## sodium mercury arsenide NaHgAs (P4/nmm, No. 129)
the relaxation of a second structure type (r2SCAN) results
DFT-calculated bandgap E<sub>g</sub> of the half-Heusler polymorph: 0.00 eV

## sodium cadmium arsenide NaCdAs (P4/nmm, No. 129)
the relaxation of a second structure type (r2SCAN) results
DFT-calculated bandgap E<sub>g</sub> of the half-Heusler polymorph: 0.00 eV